Computed values

Compound; Space group; Functional; Result
Y3SiTe2; C2/c; r²SCAN+rVV10; E_f -1.44 eV/atom
Zn-In-Bi compound ZnIn6Bi; C2/m; r2SCAN meta-GGA; "width of the photon-energy range with hyperbolic dispersion 0.00 eV; average interband ε₂ between 800 and 2500 nm 77"
calcium hexafluoroplumbate; Fm-3m; GW (G0W0 from r²SCAN); "calculated minimum direct band gap 8.39 eV; renormalisation factor Z at the valence-band maximum 0.77; QP weight at the CBM 0.85; calculated band-gap energy (incl. SOC) 8.41 eV; calculated direct gap E_g,dir with spin-orbit coupling included 8.41 eV"
titanium gallium carbide (Ti3GaC); Cmcm; r2SCAN meta-GGA; (ρλ)_max (worst transport axis) 28.9 ×10⁻¹⁶ Ω m²
Pt-Zn-Ga compound Pt3Zn2Ga; Cmmm; r2SCAN meta-GGA; (ρλ)_max (worst transport axis) 17.1 ×10⁻¹⁶ Ω m²
AgPuTeSe; C2/m; r²SCAN+rVV10 shifted to the HSE06 gap; "refractive index along the a axis at 589 nm 3.18; refractive index along c* at a wavelength of 589 nm 3.24; refractive index n along [010] at λ = 589 nm 3.52"
Y-Ni-Pt compound Y2NiPt; Pmn21; r2SCAN meta-GGA; "real part of the dielectric constant at a wavelength of 633 nm -2.0; imaginary dielectric function ε_2(633 nm) 20"
sodium cerium copper fluoride (NaCeCu2F8); I422; r²SCAN+U; "hull distance 5 meV per atom; density ρ 4.68 g/cm³"
K-Zn-Bi compound KZnBi; P63/mmc; r²SCAN+rVV10; "N_3d(E_F) of Zn in states/(eV·Zn atom) 0.001; N_6s(E_F) of Bi in states/(eV·Bi atom) 0.002; N_6p(E_F) of Bi in states/(eV·Bi atom) 0.033"
copper bismuth oxide; I4/mmm; r2SCAN meta-GGA; "dE_g/dP 2.3 meV/GPa; calculated band gap volume deformation potential -0.34 eV; d(log moment)/d(log volume) 0.16; bulk modulus of elasticity 145 GPa"
TlGeICl2; Cm; r²SCAN+rVV10; "first-neighbor distance r(Ge–Cl) 2.36 Å; first-neighbor distance r(Ge–I) 2.85 Å; first-neighbor distance r(Tl–Cl) 3.30 Å"
cerium yttrium nitride (Ce3Y5N8); R-3m; r2SCAN meta-GGA; electronic DOS at the Fermi energy 0.39 per eV per atom